Calculated properties

Calculations on bulk Janus 3R-MoSeS (at 600 K) with r2SCAN+rVV10 yield a lattice thermal conductivity (a) of 34 W/(m K), a lattice thermal conductivity (b) of 34 W/(m K) and a lattice thermal conductivity (c) of 1.6 W/(m K). Calculations on half-Heusler TiPtGe (at 300 K) with r2SCAN meta-GGA yield a lattice thermal conductivity of 27 W/(m K), an isotopically pure lattice thermal conductivity of 28 W/(m K), a lattice thermal conductivity in 100 nm grains of 12 W/(m K), a lattice thermal diffusivity of 12 mm²/s, an isochoric heat capacity of 2.19 MJ/(m³ K) and a heat capacity weighted anharmonic linewidth percent of frequency of 0.40. With r2SCAN meta-GGA, we obtain for triclinic SrZr(PO4)2 in No. 2 (at 300 K) a lattice thermal conductivity of 1.8 W/(m K), an isotopically pure lattice thermal conductivity of 1.8 W/(m K), a lattice thermal conductivity in 100 nm grains of 1.6 W/(m K), a lattice thermal diffusivity of 0.86 mm²/s, an isochoric heat capacity of 2.12 MJ/(m³ K) and a heat capacity weighted anharmonic linewidth percent of frequency of 3.0. With r2SCAN meta-GGA, we obtain for SrSnIrO6 in P-31c (at 600 K) a lattice thermal conductivity of 2.7 W/(m K), an isotopically pure lattice thermal conductivity of 2.7 W/(m K), a lattice thermal conductivity in 100 nm grains of 2.2 W/(m K), a lattice thermal diffusivity of 1.0 mm²/s, an isochoric heat capacity of 2.65 MJ/(m³ K) and a heat capacity weighted anharmonic linewidth percent of frequency of 3.2.